1. InGaZnO4 in a low-density amorphous state at 4.75 g/cm³, O atom (neighbours Ga at 1.80 Å (which has 4 O), In at 2.17 Å (5 O), In at 2.29 Å (5 O)), defect-free, melt-quenched sample 6, broadened by 1 eV, energy scale aligned to the experimental peak of ZnO: r²SCAN with a full core hole (remark: not checked against measurements; a learned potential made the glass) O K-edge σ_abs at peak 1 of 3 1.03 Mb, absolute height of the 2nd of 3 peaks in the oxygen K-edge absorption spectrum 0.80 Mb, O K-edge absorption cross section at the 3rd of 3 peaks 0.39 Mb